Calculated properties

crystal  method  remark  result
bcc W(111)/β-Mo2N(100) junction, lattice match 2  r2SCAN+rVV10  -  ideal work of separation 4.23 J m⁻²; shortest film–substrate distance 2.03 Å; work function difference (W minus Mo2N) 0.248 eV
fcc Al(110)/orthorhombic BaCl2(001) junction  r2SCAN+rVV10  this method failed a lab check: work of separation  ideal work of separation 0.375 J m⁻²
Fm-3m Ni(100) on I-42m Cu2ZnGeS4(001)  r2SCAN+rVV10  this method failed a lab check: work of separation  ideal work of separation 2.22 J m⁻²
P21/c Pd7Se2(001) on I4/mmm Pt2Si(112)  r2SCAN+rVV10  -  ideal work of separation 2.80 J m⁻²; shortest film–substrate distance 2.30 Å; work function difference (Pd7Se2 minus Pt2Si) -0.371 eV